Calculated properties

the TlCuTiTe3 (010) surface (P21/m) (7.8 Å thick) was studied in HSE06 hybrid DFT, where its E_vac − E_VBM equals 5.30 eV.
Within DFT (PBEsol), HfZrBiSb (P-3m1) is found to have an elastic constant C33 of 137.7 GPa, an elastic constant C44 of 94.51 GPa, a Poisson's ratio (Voigt–Reuss–Hill average) of 0.308, a longitudinal sound velocity vl (polycrystalline) of 3.924 km s⁻¹, a transverse sound velocity vt of the polycrystalline aggregate of 2.066 km s⁻¹ and a Debye temperature from elastic constants of 236.2 K.
YScCu (I4mm) was studied in DFT (PBEsol), where its lowest zone-center optical phonon frequency (negative if imaginary) equals 112.8 1/cm.
Au_In (site 2 of 2) in ε-InSe (1 in every 16 substituted) was studied in HSE06 hybrid DFT (remark: doubtful: it includes the strain energy of another functional's geometry), where its substitution energy E_sub equals 2.27 eV.
the BeCdSe2 (100) surface (Pna21) (13.5 Å thick) was studied in TASK, where its E_vac − E_VBM equals 6.09 eV.
Neutral V_In (site 2 of 7) in In7GaTe2Se6 (Pm) (supercell of 32 atoms) was studied in r2SCAN+D3(BJ) (remark: doubtful), where its net spin magnetic moment per cell equals 0.433 Bohr magnetons and its maximum site-projected spin moment equals 0.043 Bohr magnetons.
Ba_K in KNa2CrO4 (I-42m) (1 in every 4 substituted) was studied in r2SCAN meta-GGA, where its cell parameter a equals 5.750 Å, its unit-cell parameter c equals 7.188 Å, its average distance from the dopant site to its 8 nearest neighbors equals 2.788 Å and its change in average atomic volume equals 0.921 %.
Within DFT (PBEsol), FeCo3 (I4/mmm) (remark: without LO-TO splitting) is found to have a highest-frequency Γ mode without LO–TO splitting of 313 1/cm.
A neutral Pt-on-B antisite in Sr2CaPt6PdB2 (P-1) (36-atom cell) was studied in v2-sregTM, where its density of states N(E) averaged over approximately EF ± 0.4 eV equals 0.373 states/eV per atom.
ZrP2O6F2 (P-3m1) was studied in rVV10 (remark: doubtful), where its orientationally averaged effective hole mass (harmonic average) equals 2.232 m_e.
Rh3Co5 (P2/m) was studied in BEEF-vdW, where its density of states N(E) averaged over approximately EF ± 0.4 eV equals 1.342 states/eV per atom, its spin polarization near EF equals -42.20 % and its maximum site-projected spin moment equals 1.884 Bohr magnetons.
A sheet of Nb7S12 (C2/m) (1 layer) was studied in r2SCAN+D3(BJ), where its density of states N(E) averaged over approximately EF ± 0.2 eV equals 0.528 states/eV per atom.
Within DFT (PBEsol), Ge_As in Ag3AsSe4 (P-43m) (1 in every 4 substituted) is found to have a density of states N(E) averaged over approximately EF ± 0.4 eV of 0.487 states/eV per atom.
A neutral I vacancy (next to 2 Ca and 1 Cd) in Ca2CdI6 (C2/m) (27-atom cell, from the pure elements) was studied in r2SCAN+rVV10, where its formation energy E_f equals 3.44 eV.
Within r2SCAN meta-GGA, Fe5Co3PdNi (P4mm) (remark: doubtful: it relaxed to a cell whose proportions differ from the given one's by over 8%) is found to have a bulk elastic modulus of 188 GPa.
Within DFT (PBEsol), Hf2Zr3BN4 (C2/m) is found to have a density of states N(E) averaged over approximately EF ± 0.4 eV of 0.266 states/eV per atom and an energy of mixing ΔE_mix (reference states: Hf5BN4 and Zr5BN4, both in space group I4/m) of -0.213 meV atom⁻¹.
ScPd6Bi (P4/mmm) was studied in PBEsol+DMFT, where its maximum dynamically screened moment of a d shell in the paramagnetic state equals 0.008 Bohr magnetons, its largest instantaneous d-electron local moment equals 0.663 Bohr magnetons and its quasiparticle mass renormalization equals 1.024.
Ti2CSb (R-3m) was studied in SevenNet-l3i5 (machine-learned potential), where its lowest zone-center optical phonon frequency (negative if imaginary) equals 95.57 1/cm.
the orthorhombic NiSi (001) surface (Pnma) (8.3 Å thick) was studied in r2SCAN meta-GGA, where its density of states N(E) averaged over approximately EF ± 0.2 eV equals 0.463 states/eV per atom.
A two-dimensional crystal of NbMo2Se6 was studied in HISS (remark: doubtful), where its calculated largest Eg near the Fermi energy equals 0.808 eV.
Within r2SCAN+rVV10, RuPt2O6 (P-31m) is found to have a formation energy per atom of -0.69 eV atom⁻¹.
Within MS-PBEl, Rb2AgAuH6 (I4/mmm) (remark: doubtful) is found to have an electron effective mass of 0.87 m_e.
Within DFT-LDA, a neutral S vacancy (site 8 of 10) in TiSn3NbS10 (P3m1) (45-atom cell) is found to have a density of states N(E) averaged over approximately EF ± 0.4 eV of 0.312 states/eV per atom.
Within DFT (PBEsol), Pb2CdSnTe4 (P4mm) is found to have a density of states N(E) averaged over approximately EF ± 0.4 eV of 0.187 states/eV per atom.
Within vdW-DF-cx, MgSnAt4 (C2/m) is found to have an electron effective mass of 0.27 m_e.
Ni_Cu in YCuBC (P4/nmm) (1 in every 8 substituted) was studied in MACE-MPA-0 (machine-learned potential), where its substitution energy E_sub equals -0.74 eV.
Within DFT (PBEsol), La2YMn4Sn4 (Immm) (remark: not the ground state) is found to have a cell volume per atom of 22.1 Å3/atom.
Rb_Fr in FrScSe2 (P63/mmc) (1 in every 8 substituted) was studied in r2SCAN+rVV10, where its calculated largest Eg near the Fermi energy equals 1.659 eV and its calculated highest occupied to lowest unoccupied eigenvalue gap equals 1.659 eV.
the Rb2CaZn2S4 (010) surface (C2/m) (4.0 Å thick) was studied in DFT (PBEsol), where its surface formation energy equals 0.37 J/m2.
Within r2SCAN+SOC, N substituting for S (site 2 of 3) in NbW3S3Se5 (Pm) (1 in 6) is found to have a density of states N(E) averaged over approximately EF ± 0.4 eV of 0.291 states/eV per atom.
RuRh2Co (P4/mmm) was studied in DFT (PBEsol), where its formation energy per atom equals 0.06 eV atom⁻¹.
the In2Al2PSb3 (010) surface (Cm) (8.7 Å thick) was studied in DFT-LDA, where its conduction band minimum below the vacuum level equals 4.13 eV.